Calculated properties

When hexagonal WC (P6̄m2) (+1.6% [0001] uniaxial strain) is calculated with rev-vdW-DF2, the density of states within about 0.2 eV of the Fermi level is 0.131 states/eV per atom, the energy relative to the unstrained cell is 7.337 meV/atom and the uniaxial stress, positive in tension is 14.06 GPa.
When the lanthanum zinc antimonide LaZn₂Sb (P4/mmm) is calculated with HSE06, the bulk modulus is 53 GPa.
When Ca4Pt2FeNiN2 (I4/mmm) (+1.6% biaxial strain in the (001) plane, other dimensions held) is calculated with PBEsol, the net magnetic moment is 0.1 μB per atom.
When HfRhAu₂ intermetallic (P4/mmm) is calculated with r²SCAN, the density is 16.54 g/cm³, the mean distance to the nearest neighbour is 2.868 Å, the lattice constant a is 4.055 Å, the lattice constant c is 4.124 Å and the mean distance from the Hf site to its 12 nearest neighbours is 2.884 Å.
We ran HSE06+D3(BJ) on Zr3S5Se (R3) and found that its volume is 22 Å³ per atom.
We ran r2SCAN+rVV10 on SnGeTi2O6 (Pm) and found that its mean distance from Sn to its 3 nearest neighbours is 2.171 Å and its mean distance from Ge to its 3 nearest neighbours is 2.039 Å.
We ran HSE06 on the tin arsenide SnAs₃ (Pmm2) (remark: without LO-TO splitting) and found that its highest zone-center phonon frequency is 236 cm⁻¹.
When BaSrMg4Ag6 (P6/mmm) is calculated with r²SCAN, the density is 5.742 g/cm³, the mean distance to the nearest neighbour is 2.926 Å, the lattice constant a is 6.037 Å, the lattice constant c is 8.883 Å, the mean distance from Sr to its 18 nearest neighbours is 3.652 Å and the mean distance from Ba to its 18 nearest neighbours is 3.668 Å.
We ran N12-SX on Hf₂LiGa intermetallic (Fm3̄m) and found that its density of states within about 0.2 eV of the Fermi level is 0.369 states/eV per atom and its mean Fermi velocity is 4.747 10⁵ m/s.
We ran OFR2 on the niobium tungsten carbide NbW₂C₂ (R3̄m) and found that its formation energy is -0.3 eV per atom.
We ran HSE06 on MoSn₂ intermetallic (I4/mcm) and found that its computed band gap is 0.0 eV.
When Ba2Bi2O2Te2S (C2/m) is calculated with r²SCAN, the mean electron effective mass is 0.30 electron masses.
We ran PBEsol on ScMnCo₄ intermetallic (F4̄3m) and found that its formation energy is -0.2 eV per atom.
We ran rev-vdW-DF2 on Mg₂SeBr₂ (P3̄m1) and found that its formation energy is -1.6 eV per atom.
We ran PBEsol on Ir₃CuAl₄ intermetallic (P4/mmm) (remark: without LO-TO splitting) and found that its highest zone-center phonon frequency is 421 cm⁻¹.
When SiSe₂O₆ (P2₁/c) is calculated with PBEsol (remark: doubtful), the mean electron effective mass is 1.33 electron masses.